DFT results

[DFT (r2SCAN)] triclinic AgAl2Au2 (space group P-1): elastic constant (C44) = 49.5 GPa, elastic constant (C55) = 43.8 GPa, elastic constant (C66) = 33.8 GPa, elastic constant (C14) = -6.0 GPa, elastic constant (C15) = 17.4 GPa, elastic constant (C16) = 18.3 GPa